According to r2SCAN on PBEsol geometries, random vacancies on the Si sublattice of V$_3$Si (space group Pm$\bar{3}$n) (defect site fraction 6.2/100 overall, 25% on Si sites, spin-polarized with FM initial guess) (remark: some moments ended antiparallel, which may not be the lowest order; many defects may have changed form on relaxing; this functional tends to overestimate metals' moments) has a mean absolute local magnetic moment of 0.06 μ_B and a maximum absolute atomic magnetic moment of 1.48 μ_B. According to RPBE, one Ga atom adsorbed on θ-TaN(0001) with NH occupying every site of the next N layer (remark: the same calculation in r2SCAN+rVV10 missed its lab check on barriers; an idealized termination) has a lowest hopping diffusion barrier of 0.106 eV. At the DD-PBE0 on HSE06 geometries level, substitutional Ir on the Sn site in rutile SnO$_2$ (charge +1, spin 1, about D2h symmetry, nucleus: Sn with 6 O at 2.05 to 2.15 Å, 3.73 Å from the atom with the most spin, mean of 4 alike) (remark: the isotropic part lacks core polarization) shows an a$_{iso}$(¹¹⁹Sn) of 4.55 MHz and an axial component b of the tin-119 hyperfine tensor (A∥ = A$_{iso}$ + 2b) of -1.87 MHz. At the DD-PBE0 on HSE06 geometries level, Li on Ga's site next to S on N's site in wurtzite GaN (space group P63mc) (charge +1, spin 1, about Cs symmetry, nucleus: Li with 3 N at 1.88 to 2.13 Å, 1 S at 2.29 Å and 1 Ga at 2.69 Å, part of the defect, 2.12 Å from the atom with the most spin) (remark: rough, as it's sensitive to the k-mesh) shows a ⁷Li Fermi contact coupling A$_{iso}$ of 8.99 MHz and an anisotropic ⁷Li hyperfine constant b (A∥ = a + 2b) of 1.96 MHz. According to DFT (PBEsol), Sn_3 on TiN(111):NH, with NH in all sites of the next N layer (lowest-lying isomer found, unreacted with the support) (remark: the same calculation in r2SCAN+rVV10 missed its lab check; includes a change of depth between the clusters; an idealized termination) has a binding energy of one atom to the rest of the adsorbed cluster, relative to an isolated adatom (positive if bound) of -1.01 eV. At the harmonic transition-state theory on optB88-vdW//rev-vdW-DF2 level, the reaction RhCl(PF3)2* → Rh(PF3)2* + Cl* on Rh(211) precovered with 5.6 Cl per nm² (1.78 nm² cell) (remark: the same calculation in rev-vdW-DF2 missed its lab check on clean surfaces' barriers; the saddle has no imaginary mode on a rigid slab; may be too fast, as any rise to the separated fragments isn't counted) shows a log10 of the reactive uptake coefficient at 300 °C, excluding site blocking by the layer of 0.0. At the r2SCAN on HSE06 geometries level, a pair made of substitutional Ga on the In site and substitutional Mo on the In site in bixbyite In$_2$O$_3$ (space group Ia$\bar{3}$) (charge +2, spin 1/2, on the In site with 6 O at a mean 2.19 Å and the In site with 6 O at a mean 2.19 Å, about C1 symmetry, nucleus: O with 1 Mo at 1.95 Å and 3 In at 2.29 to 2.32 Å, 1.95 Å from the atom with the most spin) (remark: in a test radical the isotropic part was over 25% off the all-electron value) shows a ¹⁷O A$_{iso}$ of -8.25 MHz and an axial component of the ¹⁷O hyperfine tensor, (A∥ − A$_{iso}$)/2 of -7.37 MHz. According to r2SCAN-D4/SMD//B3LYP-D4 with no outer waters, the aqueous conversion of [Zr(P2O7)(H2O)6] (square antiprismatic, singlet, ligand bound by 2 phosphoryl O) to [Zr(HP2O7)(OH)(H2O)3] (pentagonal bipyramidal, singlet, ligand bound by 3 phosphoryl O, protonated at phosphoryl O) (balanced by liquid water; ligand, in any protonation state: pyrophosphate) (remark: not checked against measurements) has a standard Gibbs free energy change at 25 °C of -12.0 kJ/mol. According to r2SCAN meta-GGA, a Ga atom (bonded to 4 O; 3.19 Å from the defect) at an O vacancy (charge +2; the missing O was bonded to 3 Ga; nearest metals Ga at 1.9 Å, Ga at 1.9 Å, Ga at 2.1 Å, Ga at 3.2 Å and Zn at 3.5 Å) in amorphous oxide of Ga and Zn in the atomic ratio 2:1 (remark: such values missed their lab check; a learned potential made the glass; includes a lasting rearrangement of the glass) has a C_Q(⁷¹Ga) of 19.2 MHz and a quadrupole asymmetry parameter η of 0.42. According to r2SCAN meta-GGA, migration of the Ca interstitial in rutile GeO$_2$ (path: the lowest for long-range travel along one line, charge +2) (remark: a rival form or path lies close; not checked against measurements) has a lowest principal value of the elastic dipole difference, saddle point minus orientation-averaged ground state (positive = expansive) of -20.7 eV, a ΔP$_2$ (ΔP$_1$ ≤ ΔP$_2$ ≤ ΔP$_3$), principal values of the saddle-point elastic dipole minus the orientation-averaged ground-state dipole, positive = expansive of 2.2 eV and a largest eigenvalue of ΔP$_{ij}$ = P$_{ij}$(saddle) − ⟨P$_{ij}$(ground state)⟩ averaged over orientations (positive for lattice expansion) of 13.1 eV. According to PBE0-D3(BJ)/SMD//B3LYP-D4, the oxidation of the Si–Si bond in the silicon cluster model Si(OH)$_3$-SiH$_2$F by HO$_2$⁻ in aqueous solution (3 additional explicit water molecules, 1 M etchant, stepwise oxidation) (remark: this method missed its lab check) has an activation free energy at 25 °C (largest rise from the reactants or any earlier minimum) of 27.1 kJ/mol and a lg(k/s⁻¹) per bond from Eyring theory at 25 °C and c(etchant) = 1 mol/L of 8.0. According to DFT (PBEsol), zinc blende GaN with Li on 8.33% of the cation sites and Hf on 16.7% of the cation sites (stress-free, one quasi-random Ga36Hf8Li4N48 cell) (remark: not checked against measurements) has an energy referenced to the wurtzite polymorph of 73.6 meV per formula unit. According to DFT (PBEsol), the band of the antisymmetric deformation of GeH3 bonded to Si (mixed with the antisymmetric deformation of GeH3 bonded to Sn; 2 modes per cell) at the reacting site after the step Ge2H6(g) → GeH3* + GeH3* (at the two atoms of one dimer (bare Si and bare Sn)) on otherwise H-covered Si(001)-2×1 (2.4 nm² cell) (remark: not checked against measurements; the product may have lower forms) has an infrared band strength per cell for out-of-plane polarisation of 3.4 km/mol. At the r2SCAN meta-GGA level, Hf on Al's site next to Sc on Al's site in wurtzite AlN (space group P63mc) (charge +1, atom: Sc with 5 N at 2.02 to 2.81 Å, part of the defect) shows a ground-state q$_{Bader}$(Sc) of 1.84 e. According to r2SCAN meta-GGA, a pair made of substitutional Mg on the In site and substitutional Si on the In site in ZB InP (charge 0, Cs symmetry, local vibrational mode: the 10th highest of 12 found about its light atoms, in a phonon gap) (remark: its lab check passed, but had no case like this; further local modes may be missing) has a change in harmonic wavenumber when the defect's silicon-28 atom is replaced by silicon-30 of -1.4 cm-1 and a harmonic isotopic frequency shift on replacing ²⁴Mg with ²⁶Mg at the defect's Mg site of -0.4 cm-1. At the PBE0-D3(BJ)//ωB97X-D3(BJ) level, the gas-phase dissociation Cu(hfac)2 → Cu(hfac) + hfac (hfac: hexafluoroacetylacetonato) (remark: not checked against measurements) shows a bond dissociation energy D_0 of 3.32 eV. According to rev-vdW-DF2//r2SCAN+rVV10, the reaction NiH* + F* → Ni vacancy + NiHF(g) at a top Ni atom (originally bonded to 5 F) on NiF$_2$(110) surface (surface unit cell of 1.20 nm²) (remark: not checked against measurements; a structure isn't fully relaxed; its electronic state is in doubt) has a ΔE$_{des}$ of the etch product of 4.65 eV. According to r2SCAN+rVV10, a freestanding Hf$_{0.5}$Zr$_{0.5}$O$_2$ membrane with (100) faces and 8 cation layers, derived from the tetragonal P42/nmc polymorph (indexed using lattice parameters 3.6, 3.6 and 5.2 Å, alternating planes of hafnium and zirconium, uptake of 3 HF per 37 Å² cell on each face) (remark: not checked against measurements; it may have no barrier to the lower form; sensitive to the arrangement of H; only metastable) has a mean cation–anion bond length in cation layer 7 (numbered from the higher-vacuum-level side) of 2.125 angstrom and a mean cation–anion bond length in cation layer 8 (numbered from the higher-vacuum-level side) of 2.089 angstrom. At the r2SCAN meta-GGA level, a pair made of substitutional Si on the Hf site and substitutional Si on the Hf site in monoclinic HfO$_2$ (net magnetization 0 μB (q = 0), 1 μB (q = -1)) (remark: one charge is never the lowest (negative U); one vibration describes it poorly; such values missed their lab check) shows a dimensionless Huang–Rhys coupling constant S for the defect relaxing in charge state 0 from its charge -1 geometry of 49, an effective phonon frequency ħΩ for charge state 0 in the 0/-1 configuration coordinate diagram of 45 meV and an effective phonon frequency ħΩ for charge state -1 in the 0/-1 configuration coordinate diagram of 30 meV. At the r2SCAN on r2SCAN+rVV10 geometries level, the reaction Si-O + H2 → Si-H + H-O of one molecule with one Si-O bond in glassy SiO$_2$ of low density (at a typical Si–O–Si linkage of 125°, breaking bond 1.61 Å, target Si bonded to 4 O, leaving O to 2 Si) (remark: not checked against measurements; the glass is a bond-switching model) shows a pre-reactive complex energy relative to the separated reactants (free molecule and empty glass) of 0.04 eV. According to ωB97M-V/SMD//B3LYP-D4, the first transition state in the aqueous cleavage of the Si-N bond of Si(OPO(OH)2)(OH)2-NHSiH3 (a cluster model of nitride in phosphoric acid) by HO2⁻ (keeping its O-O bond) (3 further explicit waters, etchant at 1 mol/L, associative path; at this point: Si-O forms and 2 H transfers) has a Wiberg bond index of the Si–N bond to the leaving group of 0.47, an IAO net charge q(Si) of the central atom of 1.84 e, a leaving N atom charge (IAO) of -0.95 e and a Wiberg bond index of the forming Si–O bond of 0.40. According to HSE06 on r2SCAN+rVV10 geometries, Sc,Mo:Hf$_{0.5}$Zr$_{0.5}$O$_2$, orthorhombic Pbcn, 12.5% Sc + 6.25% Mo on cation sites (zero external stress, random alloy modelled by one Hf$_{13}$Zr$_{13}$Sc$_4$Mo$_2$O$_{64}$ SQS) (remark: not checked against measurements) has an energy above the polar orthorhombic phase (Pca2_1) of -14.1 meV per formula unit. According to HSE06 (partly with r2SCAN force constants) + T-matrix and Boltzmann transport, Au in an interstitial position in beta-Si$_3$N$_4$ (space group P6$_3$/m) (charge state +1, free-carrier scattering neglected, defect concentration 1 × 10²⁰ cm⁻³, directionally averaged) (remark: the same calculation in r2SCAN missed its lab check on dopants that give free carriers; the defect's scattering is probably a little low; this method makes the pure crystal's conductivity far too high; a defect's relative effect may be much too large) has a drop in κ$_{lat}$ at T = 300 K of 43 %. At the optB86b-vdW on r2SCAN geometries level, V dissolved in RhSi (space group Pnma) (chemical potentials bounded by the elemental phases or spontaneous vacancy formation, competing compounds not considered) (remark: not checked against measurements) shows an equilibrium activation energy for diffusion by the interstitial mechanism, relative to its most stable site (Rh-rich limit) of 3.31 eV and an equilibrium activation energy for diffusion by the interstitial mechanism, relative to its most stable site (Si-rich limit) of 3.91 eV.